First-principles data

r2SCAN gives the 119Sn Mössbauer spectrum of In3Sn [Immm] an isomer shift against CaSnO3 or SnO2 (Sn) of 2.78 mm/s, a quadrupole splitting (Sn) of 0.29 mm/s, a field gradient Vzz (Sn) of -3.38 ×10²¹ V/m² and a field gradient's asymmetry (Sn) of 0.34. r2SCAN+rVV10 predicts that Tl6OSe2 [C2/m] has an electrons per atom (filled shells, Se 4p) of 4.5 and a band centre from the valence band top (filled shells, Se 4p) of -2.65 eV. r2SCAN+U+rVV10 gives CsLiMoBr6 [C2] an other spins edge below the valence band top of 0.29 eV and an other spins edge above the conduction band bottom of 1.45 eV. r2SCAN+rVV10 shifted to the HSE06 gap gives C2H6N8O5 [P-1] an onset of direct absorption at 1 per μm of 4.99 eV, a computed onset above band gap of 0.08 eV, an onset of direct absorption at 10 per μm of 5.08 eV, a direct absorption at 589 nm of 0.00 per μm and an efficiency of an ideal solar cell 0.5 μm thick by direct absorption of 0.0 %.